formula & space group & theory & Voigt–Reuss–Hill shear modulus [GPa] & Young's modulus (Voigt–Reuss–Hill average) [GPa] & C11 [GPa] & C12 [GPa] & C13 [GPa] & C33 [GPa] \\
\hline
intermetallic VPt$_7$ & I4/mmm & PET-OMat-S (machine-learned potential) & 71.03 & 193.8 & 299.5 & 208.4 & 207.4 & 299.1 \\